Computed values

Task: estimate the r2SCAN+rVV10 result for 4H-niobium diselenide (P-6m2).
Answer: average on-site force constant of Nb 242 N/m and average on-site force constant of Se 145 N/m

Task: estimate the r²SCAN result for PbK4F6 (R-3c) (remark: has imaginary modes).
Answer: high-frequency dielectric constant 2.20, refractive index 1.48, optical anisotropy Δn 0.022, R (below E_g) 0.038, electronic contribution to the polarizability 14.4 Å³ per formula unit and highest LO frequency of the IR-active modes 348 cm^-1

Q: What does r²SCAN give for ReBa2LiN4 (P21/m) (at 300 K)?
A: The force from third-order IFCs as % of that from second-order IFCs at classical thermal displacements is 15, the % of heat-carrying phonon scattering from 4ph processes is 9 and the 100 × κ_C/(κ_P + κ_C) is 5.

Task: estimate the r²SCAN result for C2AS (Ca2Al2SiO7) (P21).
Answer: E_f -3.32 eV/atom
Measurements on Ca2Al2SiO7 (gehlenite, P-421m) find a formation enthalpy of -953 kcal/mol (298 K).